Computed values

r2SCAN+rVV10 gives a film of CrSb(10-10) on KN$_{3}$(112) (remark: this method failed a lab check: work of separation) a work per unit area to separate the interface into two free surfaces of 0.56 J/m².
r2SCAN+rVV10 predicts that a CuZn(110)/Ti-terminated orthorhombic perovskite-type CaTiO$_{3}$(010) stack (remark: this method failed a lab check: a work of adhesion's change between two substrates) has a reversible work per unit area to separate the interface into two free surfaces of 0.91 J/m², a work of adhesion (capped at twice the metal surface energy) of 0.91 J/m² and an equilibrium contact angle of 116 degrees.